Calculated properties

- trigonal ZrPt$_2$Se$_4$Te$_2$ (P$\bar{3}$m1): rVV10 elastic stiffness constant C$_{33}$ 44.73 GPa, elastic stiffness constant C$_{44}$ 18.28 GPa, polycrystalline Poisson's ratio ν (Hill average) 0.262
- CaY2InS (P4/mmm): DFT (r2SCAN) elastic stiffness constant C$_{33}$ 130.5 GPa, elastic stiffness constant C$_{44}$ 23.65 GPa, polycrystalline Poisson's ratio ν (Hill average) 0.234, longitudinal sound velocity v$_l$ (polycrystalline) 5.039 km/s, transverse acoustic velocity v$_T$ in polycrystalline form 2.968 km/s, Θ$_D$ (elastic) 322.0 K
- BeCdHgSe3 (P3m1): DFT (PBEsol) elastic stiffness constant C$_{33}$ 114.3 GPa, elastic stiffness constant C$_{44}$ 17.38 GPa, polycrystalline Poisson's ratio ν (Hill average) 0.354, longitudinal sound velocity v$_l$ (polycrystalline) 3.545 km/s, transverse acoustic velocity v$_T$ in polycrystalline form 1.684 km/s, Θ$_D$ (elastic) 194.4 K
- tetragonal Hf$_2$Zr$_3$Cu (P4/mmm): DFT (PBEsol) elastic stiffness constant C$_{33}$ 143.7 GPa, elastic stiffness constant C$_{44}$ 62.70 GPa, free-carrier plasma energy averaged over all directions 4.102 eV, ħω_p,ab 4.512 eV, c-axis Drude plasma frequency 3.125 eV, ⟨ρλ⟩ (orientational average) 10.94 10⁻¹⁶ Ω m²